DFT results

1. atomic O adsorbed on Si-terminated TaSi2(10-12) precovered with 5.9 O per nm², 1.53 nm² cell: rev-vdW-DF2 (remark: the surface itself rearranges) shortest bond from adsorbate O to surface Si 1.65 Å
2. NO/β-Si3N4(0001) (clean surface), 0.67 intact molecules per nm²: r²SCAN+rVV10 (remark: the surface is metastable, as it has a lower form) shortest bond from adsorbate O to surface Si 1.74 Å, shortest bond from adsorbate N to surface N 1.27 Å, largest change in N-O bond length on adsorption 0.177 Å
3. atomic O adsorbed on Si-terminated Mo3Si(110) precovered with 8.9 O per nm², 1.35 nm² cell: rev-vdW-DF2 (remark: the surface itself rearranges; the layer has a lower arrangement that the search missed) shortest bond from adsorbate O to surface Si 1.71 Å